First-principles data

* clean (110) surface of tungsten, reaction [C3H8N]* + Hf(NMe2)4 → NMe2* + [C3H8N]Hf(NMe2)3* (Hf(NMe2)4 = tetrakis(dimethylamido)hafnium) at a full inhibitor layer of trimethylamine (bound by NMe3 → C3H8N* + ½ H2; 3.4 per nm²), less one molecule per cell,, cell footprint 1.48 nm², gas pressure set to 10 Pa: transition-state theory on optB88-vdW//r²SCAN+rVV10 (remark: not checked against measurements; an unconfirmed saddle; with estimated vibrations) log10 of the surface reaction rate constant relative to the adsorbed state, k in s⁻¹, T = 250 °C -7.6
* bare (100) face of TiN, reaction H2 → H* + H* (with one H going to the surface's N), cell footprint 1.16 nm², gas pressure set to 10 Pa: transition-state theory on rev-vdW-DF2//r²SCAN+rVV10 (remark: r2SCAN+rVV10 missed its lab check on barriers; with estimated vibrations) log10 of the surface reaction rate constant relative to the adsorbed state, k in s⁻¹, T = 250 °C 4.8
* amorphous HfO2 surface bearing 6.7 OH groups per nm², reaction O-[C4H12NSi]* + Hf(MeCp)2Me(OMe) → O-Hf(MeCp)2(OMe)* + [C4H12NSi]Me (Hf(MeCp)2Me(OMe) = methoxo(methyl)bis(methylcyclopentadienyl)hafnium) at a full inhibitor layer of bis(dimethylamino)dimethylsilane (bound by SiMe2(NMe2)2 + H* → SiC4H12N* + C2H7N; 1.7 per nm²), less one molecule per cell,, cell footprint 1.19 nm², gas pressure set to 10 Pa: transition-state theory on ωB97M-V//r²SCAN+rVV10 (remark: not checked against measurements; an unconfirmed saddle; one patch of a glass that a learned potential made; other bonds change too; with estimated vibrations) log10 of the surface reaction rate constant relative to the adsorbed state, k in s⁻¹, T = 250 °C -18.7
* amorphous Al2O3 with 7.2 OH per nm², reaction Ta(NMe2)5 → Ta(NMe2)4* + NMe2* (Ta(NMe2)5 = pentakis(dimethylamido)tantalum), 1.11 nm² cell, gas at 10 Pa: transition-state theory on ωB97M-V//r²SCAN+rVV10 (remark: r2SCAN+rVV10 missed its lab check on sticking probabilities; a higher saddle may lie on the way; a lower path may exist; crowded by its periodic images; includes a rearrangement of the surface; one patch of a glass that a learned potential made; other bonds change too; the slab has a lower form; with estimated vibrations) log10 of the surface reaction rate constant relative to the adsorbed state, k in s⁻¹, T = 250 °C -13.3
* amorphous Si3N4 with 4.3×10¹⁴ cm⁻² NH2 and 4.3×10¹⁴ cm⁻² NH, reaction N-H* + Ge2H6 → N-GeH2(GeH3)* + H2, cell footprint 1.16 nm², gas pressure set to 10 Pa: transition-state theory on optB88-vdW//r²SCAN+rVV10 (remark: r2SCAN+rVV10 missed its lab check on sticking probabilities; its edge-sharing tetrahedra may be unusually reactive; one patch of a glass that a learned potential made; the slab has a lower form; with estimated vibrations) log10 of the surface reaction rate constant relative to the adsorbed state, k in s⁻¹, T = 250 °C -4.2
* clean (0001) surface of ruthenium, reaction [CHO2]* + Ru(tmm)(CO)3 → [CHO2]Ru(tmm)(CO)2* + CO (Ru(tmm)(CO)3 = tricarbonyl(trimethylenemethane)ruthenium) at a full inhibitor layer of HCOOH (bound by HCOOH → CHO2* + ½ H2; 7.6 per nm²), cell footprint 1.57 nm², gas pressure set to 10 Pa: transition-state theory on rev-vdW-DF2//r²SCAN+rVV10 (remark: not checked against measurements; an unconfirmed saddle; with estimated vibrations) log10 of the surface reaction rate constant relative to the adsorbed state, k in s⁻¹, T = 250 °C -9.5
* amorphous SiO2 with 4.1 OH per nm², reaction APTES → C9H22NO3Si* + H* (by N-H scission, opening one of the surface's Si-O bonds; APTES = (3-aminopropyl)triethoxysilane), 1.45 nm² cell, gas at 10 Pa: transition-state theory on optB88-vdW//r²SCAN+rVV10 (remark: r2SCAN+rVV10 missed its lab check on sticking probabilities; a lower path may exist; one patch of a glass that a learned potential made; the slab has a lower form; with estimated vibrations) log10 of the surface reaction rate constant relative to the adsorbed state, k in s⁻¹, T = 250 °C 0.1
* Cu2O(100) with 5.6 bridging OH/nm² (model of native copper oxide), reaction O-[C6H11]* + Hf(NMe2)4 → O-Hf(NMe2)3* + [C6H11]NMe2 (Hf(NMe2)4 = tetrakis(dimethylamido)hafnium) at a full inhibitor layer of 3-hexyne (bound by hexyne + H* → C6H11*; 2.8 per nm²), cell footprint 1.43 nm², gas pressure set to 10 Pa: transition-state theory on HSE06-D3(BJ)//r²SCAN+rVV10 (remark: not checked against measurements; a higher saddle may lie on the way; from a constrained structure, not a true saddle; with estimated vibrations) log10 of the surface reaction rate constant relative to the adsorbed state, k in s⁻¹, T = 250 °C -24.1